Formula  System  Theory  Remark  DW energy EDW (negative if the striped state is preferred) [meV/Å]  Wall width w from the largest gradient between rows [Å]  Maximum polar displacement between domain walls normalized to the single-domain value
uncharged 180° domain wall in an SnS-type monolayer of Sn2SeTe (Sn and Se above, Sn and Te below)  started between two rows, two walls per 10 cells  DFT-PBEsol  not checked against measurements; the wall may be at a saddle, and functionals differ widely  9.65  11.4  0.92